First-principles data

Q: What does r²SCAN give for Ag2BiTeO6 (space group R-3)?
A: The mean Bader basin volume V_Bader of Ag is 17.2 Å³, the mean Bader basin volume V_Bader of Bi is 15.6 Å³, the mean Bader basin volume V_Bader of Te is 8.7 Å³ and the mean Bader basin volume V_Bader of O is 12.4 Å³.

Q: What does r²SCAN give for CsH2PO3 (space group P21/c)?
A: The DOS effective mass md* of the conduction band is 6.0 m₀, the effective DOS Nc (T = 300 K) is 3.7e+20 per cm³, the energy separation between the two lowest conduction bands is 0.00 eV, the hole eff. mass is 42 m₀, the density of states effective mass of holes is 23 m₀ and the effective density of states in the valence band at 300 K is 2.9e+21 per cm³.

Q: What does HSE06 give for RbHgF2 (space group Pm)?
A: The theoretical band gap is 3.11 eV.

Q: What does r²SCAN give for V2Si (space group Pnma)?
A: The logarithmic volume derivative of the magnetic moment is 12.3 and the bulk modulus B is 140 GPa.